Calculated properties

formula & space group & method & intraband plasma frequency [eV] & rms electron group velocity at E$_{F}$ [×10⁵ m/s] & electrical resistivity times electron MFP [×10⁻¹⁶ Ω m²] & plasma frequency along the direction where it is lowest [eV] & largest intraband plasma frequency [eV] & resistivity × MFP along the best axis [×10⁻¹⁶ Ω m²] \\
\hline
hexagonal Ga$_{3}$Sc & P6$_{3}$/mmc & r2SCAN meta-GGA & 4.76 & 6.98 & 15.9 & 4.20 & 5.72 & 11.1 \\